{"formula": "K₂ZnCl₄", "sg": "I4/mmm", "xc": "PBEsol", "remark": "without LO-TO splitting", "ω_max(Γ) [cm⁻¹]": 236}
{"formula": "Cd₄Hg₂S₄TeSe", "sg": "P1", "case": "+4.5% (001) biaxial strain", "xc": "Stillinger-Weber (force field)", "cell volume per atom [Å³ per atom]": 28.3}